silicon (001) (clean, 2x1 reconstruction), band of the Ge-Si stretch of SiH3 bonded to Ge (mixed with the motion of the slab's own bonds; one mode per cell) at the reacting site after the step SiH4(g) → SiH3* + H* (at neighbouring atoms of two dimers in one row (bare Ge and bare Ge)), cell covering 2.4 square nanometres; rev-vdW-DF2 (remark: the product may have lower forms); ω_harm: 338 cm-1
hydroxylated (-111) surface of monoclinic HfO2 with 2.3 terminal OH/nm² and 2.3 bridging OH/nm², band of the bend of OH bonded to Hf (one mode per cell) at the reacting site before the step OH* + aniline → NHPh* + H2O, cell covering 1.3 square nanometres; DFT-PBEsol (remark: such values missed their lab check in r2SCAN+rVV10); ω_harm: 685 cm-1
amorphous SiO2 with 4.1 OH/nm², band of the bend of OH bonded to Si (the highest in wavenumber of 3 such; one mode per cell) at the reacting site before the step O-H* + Si(nPr)(OMe)3 → O-Si(nPr)(OMe)2* + MeOH, cell covering 1.5 square nanometres; r²SCAN+rVV10 (remark: such values missed their lab check in r2SCAN+rVV10; one small patch, and a learned potential made the glass); ω_harm: 1119 cm-1; harmonic frequency with H replaced by D: 851 cm-1
β-Si3N4(0001) with NH2 and NH coverages of 6.0 and 6.0 nm⁻², band of the scissor of NH2 bonded to Si (3 modes per cell) at the reacting site after the step N-H* + SiMe3(NMe2) → N-SiMe2(NMe2)* + CH4, cell covering 1.5 square nanometres; DFT-PBEsol (remark: such values missed their lab check in r2SCAN+rVV10; the product may have lower forms); intensity-weighted average harmonic wavenumber: 1444 cm-1
bixbyite In2O3 in Ia-3, Ga on In's site next to interstitial H, charge +1, C1 symmetry, local vibrational mode: the 3rd highest of 4, a bend or wag of H across its bond to O; RPBE at r²SCAN's lattice; harmonic vibrational wavenumber: 898 cm-1
hydroxylated (0001) surface of α-Al2O3 at a bridging OH coverage of 15.3 nm⁻², band of the O-H stretch of weakly hydrogen-bonded OH bonded to two Al (3 modes per cell) at the reacting site before the step O-H* + O-HfCl3* → (O)2HfCl2* + HCl (earlier: HfCl4 binds at O-H and loses Cl as HCl), cell covering 1.4 square nanometres; rev-vdW-DF2 (remark: such values missed their lab check in r2SCAN+rVV10); intensity-weighted average harmonic wavenumber: 3572 cm-1